| crystal | system | theory | shortest Ta_ads–Ir_surf bond distance [Å] | shortest F_ads–Ir_surf bond distance [Å] | maximum change in Ta–F bond length upon adsorption [Å] |
|---|---|---|---|---|---|
| TaF5 on unpassivated, bare Ir(111) | molecular adsorption, coverage 0.98 nm⁻² | r²SCAN+rVV10 | 2.72 | 2.19 | 0.169 |